1. Ga2 In2 S1 Te3 (No. 160), (112̄0) slab, 4.1 Å slab: AM05 (remark: doubtful: it includes the strain energy of another functional's geometry) surface formation energy 0.1 J/m^2
2. Rh1 Ru5 (No. 187), (112̄0) slab, 8.1 Å slab: r2SCAN electronic density of states near the Fermi level (within about 0.2 eV) 1.395 states/eV per atom
3. Mo1 Ni2 Si3 (No. 160): MACE-MPA-0 (machine-learned potential) isotropic shear modulus μ (Hill approximation) 48.42 GPa, Young's modulus (Voigt–Reuss–Hill average) 132.8 GPa, C11 220.2 GPa, C12 135.7 GPa, C13 154.3 GPa, C33 228.7 GPa
4. At2 Cl2 Cs2 Sn1 (No. 139), (100) slab, 13.9 Å slab: HSE06 theoretical direct band gap 2.441 eV